Simulation summary

optPBE-vdW run on Y8PTe4Se3 (space group R-3m), neutral Y vacancy (next to 3 Se and 3 Te), 32-atom cell, from the pure elements (remark: doubtful: it includes the strain energy of another functional's geometry) finished: ΔEf = 0.75 eV
PBEsol run on CuSbSF2 (space group Cmcm) finished: hole conductivity effective mass (directional harmonic mean) = 2.458 m₀, frequency of the highest optical mode at Γ in the computed cell = 459.2 cm^-1
HSE06 run on Cu2Ag2Ba2SeS3 (space group No. 8) (remark: doubtful: the cell and its end members may not have kept one structure) finished: mixing energy relative to BaAgCuSe2 and BaAgCuS2 in the Cmme structure = 2.648 meV per atom
PBEsol run on Hf4Zr3CN6 (space group Cm) finished: near-Fermi-level density of states (DOS, window half-width ≈ 0.4 eV) = 0.299 states/eV per atom
PBEsol run on β-Ni2P2O7 (110) surface, film thickness 14.9 Å (remark: not the ground state) finished: net spin moment = 0.36 μ_B/atom
LDA run on SnGeSSe3 (space group No. 11), 2D sheet, layer count 2 finished: electron affinity (EA) = 5.86 eV
PBEsol run on cubic perovskite OsBaO3, substitutional Sb impurity at the Os site, substitution level 1/7 finished: near-Fermi-level density of states (DOS, window half-width ≈ 0.4 eV) = 0.587 states/eV per atom, cell spin magnetic moment = 0.000 μB, largest on-site spin moment = 0.000 μB
r²SCAN run on Nb3Ti3Zr, slab cut parallel to the (001) plane, approximately 15 Å thick, indexed in the unit cell of the ordered structure finished: calculated Eg = 0.00 eV